VW (space group Fd-3m), -0.75% biaxial strain in the (111) plane
functional: DFT-PBEsol
mean atomic volume: 14.3 A^3/atom

RuB (space group P-6m2), +3.6% biaxial strain in the (11-20) plane
functional: DFT-HSE06
remark: without LO-TO splitting
highest-frequency Γ mode without LO–TO splitting: 489 1/cm

WO2Cl2 (space group Pmc21), -1% biaxial strain in the (100) plane
functional: r²SCAN+rVV10
cell parameter a: 7.999 angstrom
unit cell dimension b: 3.826 angstrom
lattice constant c: 7.548 angstrom
density ρ: 4.122 g/cm3
average nearest-neighbor distance: 1.976 angstrom
shortest W nearest-neighbour distance: 1.754 angstrom
lab value: unstrained WO2Cl2 (orthorhombic): density = 4.67 g/cm³ (298 K)

LiCd2AlSe4 (space group I-4), at 8 GPa
functional: DFT-HSE06
theoretical VBM–CBM gap: 3.09 eV

NbPd (space group Pmma), on the lattice of VPd
functional: DFT-PBEsol
electronic DOS in a window of about ±0.2 eV centered on the Fermi energy: 0.765 states/eV per atom
average v_F: 4.474 10⁵ m/s

HfPtCu2 (space group P4/mmm)
functional: SevenNet-l3i5 (machine-learned potential)
mean atomic volume: 15.1 A^3/atom

ordered Ge0.375Si0.625C (space group P3m1)
functional: DFT-PBEsol
ΔH_f: -0.02 eV/atom

ordered Cs0.5RbK0.5S (space group P-4m2), +2.4% uniaxial strain along [100]
functional: DFT-r2SCAN
lattice constant c: 7.756 angstrom
density ρ: 2.836 g/cm3
average nearest-neighbor distance: 3.336 angstrom
shortest K nearest-neighbour distance: 3.284 angstrom
largest K–ligand distance in the first coordination shell: 3.363 angstrom
avg. transverse strain ε_T: -0.790 %

Cr3Si-type Mo3Sn
functional: DFT-HSE06
ΔH_f: 0.07 eV/atom

CuIn4 (space group Pm-3m)
functional: DFT-PBEsol
ΔH_f: 0.15 eV/atom

InGa3AsBi3 (space group Amm2)
functional: DFT (LDA)
mean atomic volume: 29.7 A^3/atom

MgTiCuZn (space group F-43m)
functional: PET-MAD-S 1.6 (machine-learned potential)
bulk elastic modulus: 100 GPa